crystal & case & functional & remark & shortest Mo–Mo bond [Å] & length of the longest molybdenum–molybdenum bond [Å] & distance from surface Mo to the bonded F atom of the adsorbate [Å] \\
\hline
pristine molybdenum (110) substrate & surface Mo atom (bonded to 10 Mo, and to F of the adsorbate; level with the adsorbate-free surface's top heavy atom; one of 6 alike) beside reacted XeF2 (split into Xe (on Mo) and 2 × F (on Mo)), adsorbate coverage of 0.89 per nm² & r²SCAN+rVV10 & other products may be lower & 2.56 & 3.15 & 2.33 \\